Formula, Case, Theory, Remark, "E_form at the most stable site (OH beside 2 trapped e⁻, q = -1) [eV]"
interstitial H in amorphous InGaZnO4 (cooled at 270 K/ps), "168-atom sample no. 8, Fermi level at the conduction band minimum, against ½H2", DFT-r2SCAN, a learned potential made the glass; not checked against measurements; includes a lasting rearrangement of the glass, -0.13